Simulation summary

* the reaction HCOOH* → CHOH* + O* on Ru(0001) precovered with 2.0 CH2CHCHCH2 per nm², 1.02 nm² cell: harmonic transition-state theory on r²SCAN+rVV10//rev-vdW-DF2 (remark: the same calculation in rev-vdW-DF2 missed its lab check on clean surfaces' barriers; an adsorbed state may be short-lived) lg(k_rev/s⁻¹) at 300 °C, site-normalised, unit coverages 1.7
* Ta(CH3OH)(CH3O)4(NH2)* → Ta(CH3O)4(NH2)* + CH3OH* on the N-terminated ε-TaN(10-11) surface: harmonic transition-state theory on optB88-vdW//rev-vdW-DF2 (remark: the same calculation in rev-vdW-DF2 missed its lab check on barriers; a bond is so stretched that an adsorbate may be little more than its pieces) lg(k_rev/s⁻¹) at 300 °C, site-normalised, unit coverages -2.3
* the reaction H2O2* → 2 OH* on Mo(110) precovered with 2.7 CH2CHCH2 per nm², 1.12 nm² cell: harmonic transition-state theory on r²SCAN+rVV10//rev-vdW-DF2 (remark: the same calculation in rev-vdW-DF2 missed its lab check on clean surfaces' barriers; no saddle, as the path falls straight to the products; may be too fast, as any rise to the separated fragments isn't counted; a reactant or product has no intact minimum) lg(k_rev/s⁻¹) at 300 °C, site-normalised, unit coverages -34.4
* reaction Si2H6* → 2 SiH3* on Si-terminated C54-TiSi2(111) precovered with 5.9 I per nm², 1.36 nm² surface supercell: harmonic transition-state theory on r²SCAN+rVV10//rev-vdW-DF2 (remark: the same calculation in rev-vdW-DF2 missed its lab check on clean surfaces' barriers; the surface itself rearranges; the layer has a lower arrangement that the search missed; the saddle has no imaginary mode on a rigid slab; the layer rearranges into a higher form than its reference, and a lower one may exist) lg(k_rev/s⁻¹) at 300 °C, site-normalised, unit coverages -2.5